Calculated properties

[MACE-MPA-0+D3(BJ) (machine-learned potential)] Ga2Al2ScN5 (I-4m2, No. 119): heat of formation = -1.2 eV/atom
[r2SCAN+D3(BJ)] CuSnO2 (P21/m, No. 11) (remark: doubtful: it includes the strain energy of another functional's geometry): heat of formation = -1.0 eV/atom
[GGA-PBEsol] RhCu6 (Fmmm): heat of formation = 0.1 eV/atom
[OFR2] AlCo3Nb2 (P4/mmm, No. 123), +1.5% biaxial strain in the (110) plane: calculated band gap E_g = 0.0 eV
[PET-OMat-S (machine-learned potential)] ZnNi2Sc2 (Immm, No. 71) (remark: without LO-TO splitting): highest Γ-point phonon frequency = 268 cm-1
[MACE-MPA-0 (machine-learned potential)] AgGdS2 (R-3m, No. 166): elastic stiffness c44 = 7.94 GPa, Poisson's ratio (Voigt–Reuss–Hill average) = 0.376, polycrystalline longitudinal elastic wave velocity v_l = 3.644 km s⁻¹, S-wave velocity of the polycrystalline material = 1.623 km s⁻¹, Debye temperature Θ_D from the average sound velocity = 194.6 K
[GGA-PBEsol] Ga3B4N6As (R3m, No. 160): volume = 9 Å³ per atom
[HSE06+D3(BJ)] Sc2S2Se (R-3m, No. 166): heat of formation = -2.1 eV/atom